Computed values

Na3Zn2Al3S8 (space group P-4, no. 81) | r²SCAN | lattice mismatch strain on InP(001) (best symmetry-preserving match) 0.4 % | minimal coincident interface area (MCIA) with InP(001) at 2% tolerance 35 Å² | misfit strain for the best simple symmetry-preserving match to InP(001) 0.4 % | strain ε at the optimal simple lattice match with InP(001) 0.4 %
Na2ZnSiS4 (space group I-4, no. 82) | r²SCAN | lattice mismatch strain on InP(001) (best symmetry-preserving match) 6.0 % | minimal coincident interface area (MCIA) with InP(001) at 2% tolerance 157 Å² | misfit strain for the best simple symmetry-preserving match to InP(001) 6.0 % | strain ε at the optimal simple lattice match with InP(001) 6.0 %